Calculated properties

Crystal  Space group  System  Functional  Remark  net spin within the atom's Voronoi cell [electrons]
Hf1 O2  Pca2₁  La(Hf) center, charge 0, spin 1/2, about C1 symmetry, nucleus: Hf with 7 O at 2.02 to 2.25 Å, 2.1 Å from the atom with the most spin, mean of 2 alike  PBEsol on HSE06 geometries  a lower, rearranged state exists; the electron may be partly the host's own  -0.007
4H-SiC  P63mc  Mg on Si's site next to S on C's site, 4H polytype, charge +1, spin 1/2, on the quasi-cubic site of C and the quasi-cubic site of Si, about C1 symmetry, nucleus: Si with 4 C at 1.87 to 1.91 Å, 1.87 Å from the atom with the most spin  r2SCAN on HSE06 geometries  -  0.002
monoclinic ZrO₂  P2₁/c  Mg(Zr)–Ta(Zr) center, charge 0, spin 1/2, about C1 symmetry, nucleus: Mg with 6 O at 2.08 to 2.24 Å, part of the defect, 2.18 Å from the atom with the most spin  DD-PBE0 on HSE06 geometries  this charge is never the stable one  -0.003